DFT results

Formula & Case & Functional & Remark & Substitution energy E_sub [eV] \\
\hline
L12 Rh3Ti & Ge substituting for Ti, 1/8 substitution & HSE & doubtful: it includes the strain energy of another functional's geometry & 1.42 \\